Formula & Theory & Remark & ΔE for moving the solute from its most stable bulk Cu site to the segregation site (negative = downhill) [eV] \\
\hline
grain boundary diffusion of P along the Σ5 (310)[001] symmetric tilt grain boundary in fcc Cu & DFT-PBEsol & the same calculation in r2SCAN missed its lab check & -0.70 \\